Task: estimate the LAK ΔSCF on r2SCAN geometries result for the O atom (of those within 4 Å) whose 1s level changes most at an O vacancy holding one H (charge +1) in am-Ga$_{2}$O$_{3}$ (remark: not checked against measurements; a learned potential made the glass; some sites include a lasting rearrangement of the glass).
Answer: O 1s binding energy shift scatter (1σ, 24 sites) 0.44 eV